Compound; System; Theory; Einstein wavenumber ν̃_E in the stiffest direction with the remaining atoms held fixed [cm⁻¹]
4H-silicon carbide; P_Si-Ga_Si pair, 4H polytype, charge 0, Cs symmetry, atom: the defect's P, with 4 C as neighbours; HSE06 at r2SCAN's lattice; 544